Computed values

NaAlSi in Cmme, Cu substituting for Si, under -1% of biaxial strain in the (110) plane, 1 in 8
functional: DFT (PBE)
unit-cell parameter a: 5.787 Å
length of lattice vector b: 5.882 Å
lattice parameter c: 7.275 Å
mean distance between the dopant and its 4 nearest neighbours: 2.470 Å
volumetric strain based on volume per atom: -0.238 %

orthorhombic BiO4S2Y3 in Amm2, no. 38
functional: DFT (PBEsol)
average high-frequency dielectric constant: 6.737
n∞ (orientational average): 2.595

monoclinic ordered MoP0.5As1.5 in Cm, no. 8, As-site Si (site 1 of 3), 5.56% Si
functional: DFT (PBEsol)
unit-cell parameter a: 8.906 Å
length of lattice vector b: 3.237 Å
lattice parameter c: 7.619 Å
mean distance between the dopant and its 8 nearest neighbours: 2.719 Å
volumetric strain based on volume per atom: -0.424 %

rhombohedral AsISn2 (11-20) surface in R-3m, no. 166, 6.4 Å film
functional: PET-MAD-S 1.6 (machine-learned potential)
surface energy: 0.43 J m-2

orthorhombic ScS (scandium sulfide) in Immm, no. 71, under -0.75% of biaxial strain in the (110) plane
functional: DFT (PBEsol)
unit-cell parameter a: 3.616 Å
length of lattice vector b: 3.667 Å
lattice parameter c: 5.114 Å

alpha-Li3N
functional: DFT (LDA)
harmonic average of the effective mass of holes over crystal directions: 1.335 m₀

Nb2AsP in Imm2, (010) surface, 15.3 Å film
functional: WC
remark: doubtful: it includes the strain energy of another functional's geometry
surface energy: 2.75 J m-2

SnGe2 in P-3m1, (11-20) surface, 8.6 Å film, hydrogen-capped
functional: DFT (LDA)
remark: doubtful: it includes the strain energy of another functional's geometry
excess energy per unit surface area vs. the bulk and free H2 molecules: 0.208 J m-2